When the (10-10) surface of Zn6Se5Te in P31m (18.1 Å film) is calculated with PBEsol, the VBM depth below vacuum is 5.50 eV.